Co2AgS4 (space group Fd-3m), at 5 GPa / vdW-DF-cx / near-Fermi-level density of states (DOS, window half-width ≈ 0.4 eV) 0.508 states/eV per atom